DFT results

r2SCAN+U predicts that the (100) surface plane of perovskite YVO3 (space group Pnma) (on: cation) (remark: with the H2O split) has a H2O adsorption energy at a metal or metalloid cation site of -2.14 eV and an E_ads(CO) − E_ads(H2O) on a metal or metalloid ion of 1.33 eV.
r2SCAN+U predicts that the (01-2) surface plane of V3O5 (space group P-1) (remark: with the H2O split) has a H2O adsorption energy at a metal or metalloid cation site of -1.60 eV and an E_ads(H2O) − E_ads(NH3) on a metal or metalloid ion of -0.21 eV.
r²SCAN gives the (001) surface of monoclinic AlNbO4 (space group C2/m) (on: cation) a H2O adsorption energy at a metal or metalloid cation site of -0.74 eV, a NH3 adsorption energy at a metal or metalloid cation site of -0.88 eV and an E_ads(H2O) − E_ads(NH3) on a metal or metalloid ion of 0.15 eV.
r2SCAN+U gives the (011) surface plane of BaV8O16 (space group P-1) (remark: with the H2O split) a H2O adsorption energy at a metal or metalloid cation site of -1.07 eV and an E_ads(CO) − E_ads(H2O) on a metal or metalloid ion of 0.55 eV.
r²SCAN gives the (111) surface plane of Zr3SnO8 (space group P-43m) (remark: with the H2O split) a H2O adsorption energy at a metal or metalloid cation site of -1.94 eV.
r2SCAN+U predicts that the (111) surface plane of Ga3VO6 (space group Ia-3) (on: cation) has a H2O adsorption energy at a metal or metalloid cation site of -1.08 eV, a NH3 adsorption energy at a metal or metalloid cation site of -1.27 eV and an E_ads(H2O) − E_ads(NH3) on a metal or metalloid ion of 0.19 eV.
r2SCAN+U gives the (10-1) surface plane of Ti2VO5 (space group C2/c) (remark: with the H2O split) a H2O adsorption energy at a metal or metalloid cation site of -2.27 eV.
r2SCAN+U gives the (011) surface of Y3WO7 (space group Cmcm) a H2O adsorption energy at a metal or metalloid cation site of -1.03 eV, a CO adsorption energy at a metal or metalloid cation site of -0.41 eV and an E_ads(CO) − E_ads(H2O) on a metal or metalloid ion of 0.62 eV.
r2SCAN+U with 4 eV on Co gives the (10-1) surface plane of CoO2 (space group C2/m) (on: cation, u: Co 4) (remark: with the H2O split) a H2O adsorption energy at a metal or metalloid cation site of -0.93 eV and an E_ads(CO) − E_ads(H2O) on a metal or metalloid ion of 0.56 eV.
r²SCAN gives the (100) surface of SnNb2O6 (space group C2/c) a H2O adsorption energy at a metal or metalloid cation site of -0.61 eV, a NH3 adsorption energy at a metal or metalloid cation site of -0.53 eV and an E_ads(H2O) − E_ads(NH3) on a metal or metalloid ion of -0.08 eV.
r2SCAN+U predicts that the (010) surface of Fe4Ti2O9 (space group Cc) (remark: with the H2O split) has a H2O adsorption energy at a metal or metalloid cation site of -1.86 eV and an E_ads(H2O) − E_ads(NH3) on a metal or metalloid ion of -0.19 eV.
r²SCAN gives the (001) surface plane of K2MgWO2(PO4)2 (space group P1) a H2O adsorption energy at a metal or metalloid cation site of -1.38 eV, a NH3 adsorption energy at a metal or metalloid cation site of -1.34 eV and an E_ads(H2O) − E_ads(NH3) on a metal or metalloid ion of -0.04 eV.